{"compound": "orthorhombic Bi2CoPtO8", "space_group": "Cmmm, No. 65", "method": "r²SCAN+U", "nearest neighbours (Co–O) [Å]": 1.98, "nearest neighbours (Pt–O) [Å]": 1.98, "nearest neighbours (Bi–O) [Å]": 2.09}
{"compound": "hexagonal YRh2B", "space_group": "P6_222, No. 180", "method": "DFT-r2SCAN", "nearest neighbours (Rh–B) [Å]": 2.07, "nearest neighbours (Y–B) [Å]": 2.94}